- lead copper fluoride PbCuF6 in P-1: DFT-r2SCAN dE_g/dP 44.3 meV/GPa, calculated band gap volume deformation potential -0.94 eV, calculated rate of change of the minimum vertical gap with the natural logarithm of volume -0.78 eV, d ln μ/d ln V of the magnetic moment μ 0.02, bulk modulus 21.3 GPa
- BaHfAs2O8 in C2/m: DFT-r2SCAN dE_g/dP 31.3 meV/GPa, calculated band gap volume deformation potential -1.37 eV, bulk modulus 43.8 GPa
- C14H14Mn2N2O16P2 in P-1: r²SCAN+rVV10 dE_g/dP -71.4 meV/GPa, calculated band gap volume deformation potential 2.43 eV, calculated rate of change of the minimum vertical gap with the natural logarithm of volume 2.36 eV, d ln μ/d ln V of the magnetic moment μ 0.02, bulk modulus 34.1 GPa
- Hg2PCl2 in C2/m: r²SCAN+rVV10 dE_g/dP 37.9 meV/GPa, calculated band gap volume deformation potential -2.15 eV, calculated rate of change of the minimum vertical gap with the natural logarithm of volume -4.23 eV, bulk modulus 56.7 GPa
- lithium zirconium nitride Li2ZrN2 in P-3m1: DFT-r2SCAN dE_g/dP 2.7 meV/GPa, calculated band gap volume deformation potential -0.37 eV, calculated rate of change of the minimum vertical gap with the natural logarithm of volume 0.14 eV, bulk modulus 138 GPa
- La4O4Se2S in Amm2: DFT-r2SCAN dE_g/dP 14.4 meV/GPa, calculated band gap volume deformation potential -1.18 eV, calculated rate of change of the minimum vertical gap with the natural logarithm of volume -1.18 eV, bulk modulus 81.8 GPa
- Sr(OH)Cl in P63mc: DFT-r2SCAN dE_g/dP 82.1 meV/GPa, calculated band gap volume deformation potential -3.25 eV, calculated rate of change of the minimum vertical gap with the natural logarithm of volume -3.65 eV, bulk modulus 39.6 GPa
- C8H17NO2 in P2_1: r²SCAN+rVV10 dE_g/dP 49.3 meV/GPa, calculated band gap volume deformation potential -0.78 eV, calculated rate of change of the minimum vertical gap with the natural logarithm of volume -0.80 eV, bulk modulus 15.8 GPa